Calculated properties

crystal & space group & functional & result \\
\hline
Mn3IrTe8 & R-3m & r2SCAN+rVV10 & area-normalized exfoliation energy 23.2 meV/Å²; energy per atom required to isolate a layer from the bulk 99 meV/atom; exfoliation energy for a more favorable stacking order 24.9 meV/Å²; monolayer DOS at EF 0.35 per eV per atom; work function of the layer 4.97 eV \\
AgVP2S6 & P2/c & r2SCAN+rVV10 & area-normalized exfoliation energy 16.4 meV/Å²; energy per atom required to isolate a layer from the bulk 52 meV/atom; ionisation energy of the monolayer 6.19 eV; electron affinity of the monolayer 5.55 eV; layer thickness z_max − z_min from atomic coordinates 3.71 angstrom \\
CoMnSe4 & P2/m & r2SCAN+rVV10 & area-normalized exfoliation energy 24.1 meV/Å²; energy per atom required to isolate a layer from the bulk 85 meV/atom; exfoliation energy of the unrelaxed monolayer 32.0 meV/Å²; monolayer DOS at EF 0.34 per eV per atom; work function of the layer 5.65 eV \\
MnTeS & P3m1 & r2SCAN+rVV10 & area-normalized exfoliation energy 25.7 meV/Å²; energy per atom required to isolate a layer from the bulk 97 meV/atom; monolayer DOS at EF 0.28 per eV per atom; ΔV_vac across the monolayer 1.27 eV; net magnetic moment of the monolayer 3.18 μB per formula unit \\
Cd2ICl3 & C2/m & r2SCAN+rVV10 & area-normalized exfoliation energy 10.4 meV/Å²; energy per atom required to isolate a layer from the bulk 46 meV/atom; ionisation energy of the monolayer 6.79 eV; electron affinity of the monolayer 3.42 eV \\
USnSe4 & C2/m & r2SCAN+rVV10 & area-normalized exfoliation energy 16.8 meV/Å²; energy per atom required to isolate a layer from the bulk 77 meV/atom; monolayer DOS at EF 0.27 per eV per atom; work function of the layer 5.48 eV; net magnetic moment of the monolayer 1.66 μB per formula unit \\
NbS3 & P-1 & r2SCAN+rVV10 & area-normalized exfoliation energy 20.6 meV/Å²; energy per atom required to isolate a layer from the bulk 44 meV/atom; ionisation energy of the monolayer 5.11 eV; electron affinity of the monolayer 4.47 eV \\
Ni2PTe2 & P63/mmc & r2SCAN+rVV10 & area-normalized exfoliation energy 23.5 meV/Å²; energy per atom required to isolate a layer from the bulk 52 meV/atom; exfoliation energy for a more favorable stacking order 28.0 meV/Å²; monolayer DOS at EF 0.44 per eV per atom; work function of the layer 4.45 eV \\